Simulation summary

MnHfN2 in I41/amd by DFT-r2SCAN => ε_2 at 3 eV excluding the intraband (Drude) term 3.7, ε_2 at 5 eV excluding the intraband (Drude) term 6.3
V₂MnNi₉ in P4/mmm, No. 123 by DFT-r2SCAN => ε_2 at 0.5 eV excluding the intraband (Drude) term 57, ε_2 at 0.75 eV excluding the intraband (Drude) term 65, ε_2 at 1 eV excluding the intraband (Drude) term 67, ε_2 at 1.25 eV excluding the intraband (Drude) term 61, ε_2 at 1.5 eV excluding the intraband (Drude) term 53, ε_2 at 2 eV excluding the intraband (Drude) term 46
La2PdAl7 in P-4m2 by DFT-r2SCAN => ε_2 at 0.5 eV excluding the intraband (Drude) term 53, ε_2 at 0.75 eV excluding the intraband (Drude) term 55, ε_2 at 1 eV excluding the intraband (Drude) term 47, ε_2 at 1.25 eV excluding the intraband (Drude) term 42, ε_2 at 1.5 eV excluding the intraband (Drude) term 39, ε_2 at 2 eV excluding the intraband (Drude) term 27
Ca₆IrTe₂ in P6̄2m, No. 189 by r2SCAN+rVV10 => ε_2 at 0.5 eV excluding the intraband (Drude) term 22, ε_2 at 0.75 eV excluding the intraband (Drude) term 27, ε_2 at 1 eV excluding the intraband (Drude) term 15, ε_2 at 1.25 eV excluding the intraband (Drude) term 22, ε_2 at 1.5 eV excluding the intraband (Drude) term 16, ε_2 at 2 eV excluding the intraband (Drude) term 9.0
MoIr₅Ga₄ in P4/mmm, No. 123 by DFT-r2SCAN => ε_2 at 3 eV excluding the intraband (Drude) term 16, ε_2 at 5 eV excluding the intraband (Drude) term 8.7
TiFe₄Sn in F4̄3m, No. 216 by DFT-r2SCAN => ε_2 at 3 eV excluding the intraband (Drude) term 17, ε_2 at 5 eV excluding the intraband (Drude) term 7.4
SrNiAs in P6₃/mmc, No. 194 by DFT-r2SCAN => ε_2 at 3 eV excluding the intraband (Drude) term 5.2, ε_2 at 5 eV excluding the intraband (Drude) term 4.3
Pd₂Al in Pnma, No. 62 by DFT-r2SCAN => ε_2 at 3 eV excluding the intraband (Drude) term 9.7, ε_2 at 5 eV excluding the intraband (Drude) term 5.9
Ba₃Zn₂Ga₂ in C2/m, No. 12 by DFT-r2SCAN => ε_2 at 3 eV excluding the intraband (Drude) term 7.7, ε_2 at 5 eV excluding the intraband (Drude) term 4.6
Hf₃CuAu₂Zn₃ in P6̄2m, No. 189 by DFT-r2SCAN => ε_2 at 0.5 eV excluding the intraband (Drude) term 47, ε_2 at 0.75 eV excluding the intraband (Drude) term 31, ε_2 at 1 eV excluding the intraband (Drude) term 23, ε_2 at 1.25 eV excluding the intraband (Drude) term 35, ε_2 at 1.5 eV excluding the intraband (Drude) term 31, ε_2 at 2 eV excluding the intraband (Drude) term 25
Sr₄Bi₂N in I4/mmm, No. 139 by r2SCAN+rVV10 => ε_2 at 3 eV excluding the intraband (Drude) term 4.8, ε_2 at 5 eV excluding the intraband (Drude) term 6.6
CaY5Sb6 in C2/m by r2SCAN+rVV10 => ε_2 at 0.5 eV excluding the intraband (Drude) term 10, ε_2 at 0.75 eV excluding the intraband (Drude) term 13, ε_2 at 1 eV excluding the intraband (Drude) term 13, ε_2 at 1.25 eV excluding the intraband (Drude) term 13, ε_2 at 1.5 eV excluding the intraband (Drude) term 11, ε_2 at 2 eV excluding the intraband (Drude) term 8.4
Ti₃PtGa₂ in P4/mmm, No. 123 by DFT-r2SCAN => ε_2 at 0.5 eV excluding the intraband (Drude) term 41, ε_2 at 0.75 eV excluding the intraband (Drude) term 32, ε_2 at 1 eV excluding the intraband (Drude) term 31, ε_2 at 1.25 eV excluding the intraband (Drude) term 31, ε_2 at 1.5 eV excluding the intraband (Drude) term 26, ε_2 at 2 eV excluding the intraband (Drude) term 22
CaCrRuP₂ in I4̄m2, No. 119 by DFT-r2SCAN => ε_2 at 0.5 eV excluding the intraband (Drude) term 14, ε_2 at 0.75 eV excluding the intraband (Drude) term 25, ε_2 at 1 eV excluding the intraband (Drude) term 19, ε_2 at 1.25 eV excluding the intraband (Drude) term 13, ε_2 at 1.5 eV excluding the intraband (Drude) term 17, ε_2 at 2 eV excluding the intraband (Drude) term 16
CaPt₂GaGe in P4/nmm, No. 129 by DFT-r2SCAN => ε_2 at 0.5 eV excluding the intraband (Drude) term 51, ε_2 at 0.75 eV excluding the intraband (Drude) term 56, ε_2 at 1 eV excluding the intraband (Drude) term 54, ε_2 at 1.25 eV excluding the intraband (Drude) term 35, ε_2 at 1.5 eV excluding the intraband (Drude) term 36, ε_2 at 2 eV excluding the intraband (Drude) term 16
Ta₃Nb₄W₂ in C2/m, No. 12 by DFT-r2SCAN => ε_2 at 3 eV excluding the intraband (Drude) term 20, ε_2 at 5 eV excluding the intraband (Drude) term 22
Sc₂RhSi₂ in P4/mbm, No. 127 by DFT-r2SCAN => ε_2 at 0.5 eV excluding the intraband (Drude) term 31, ε_2 at 0.75 eV excluding the intraband (Drude) term 23, ε_2 at 1 eV excluding the intraband (Drude) term 19, ε_2 at 1.25 eV excluding the intraband (Drude) term 16, ε_2 at 1.5 eV excluding the intraband (Drude) term 16, ε_2 at 2 eV excluding the intraband (Drude) term 15
Mn₇SnN₂ in P4/mmm, No. 123 by DFT-r2SCAN => ε_2 at 0.5 eV excluding the intraband (Drude) term 54, ε_2 at 0.75 eV excluding the intraband (Drude) term 30, ε_2 at 1 eV excluding the intraband (Drude) term 22, ε_2 at 1.25 eV excluding the intraband (Drude) term 19, ε_2 at 1.5 eV excluding the intraband (Drude) term 18, ε_2 at 2 eV excluding the intraband (Drude) term 16
LaPdGa₃Ge in I4mm, No. 107 by DFT-r2SCAN => ε_2 at 3 eV excluding the intraband (Drude) term 15, ε_2 at 5 eV excluding the intraband (Drude) term 6.8
LaAuGa in Pnma by DFT-r2SCAN => ε_2 at 3 eV excluding the intraband (Drude) term 8.4, ε_2 at 5 eV excluding the intraband (Drude) term 8.3
Ba₂Au₆InSi in R3̄m, No. 166 by DFT-r2SCAN => ε_2 at 3 eV excluding the intraband (Drude) term 7.7, ε_2 at 5 eV excluding the intraband (Drude) term 4.8
CaMg₃Ni in Cmmm, No. 65 by DFT-r2SCAN => ε_2 at 3 eV excluding the intraband (Drude) term 6.0, ε_2 at 5 eV excluding the intraband (Drude) term 2.4
Pd₆AuBi in Fm3̄m, No. 225 by DFT-r2SCAN => ε_2 at 3 eV excluding the intraband (Drude) term 15, ε_2 at 5 eV excluding the intraband (Drude) term 5.3
CaNb₂Rh₃ in P4/mmm, No. 123 by DFT-r2SCAN => ε_2 at 0.5 eV excluding the intraband (Drude) term 66, ε_2 at 0.75 eV excluding the intraband (Drude) term 61, ε_2 at 1 eV excluding the intraband (Drude) term 46, ε_2 at 1.25 eV excluding the intraband (Drude) term 27, ε_2 at 1.5 eV excluding the intraband (Drude) term 19, ε_2 at 2 eV excluding the intraband (Drude) term 18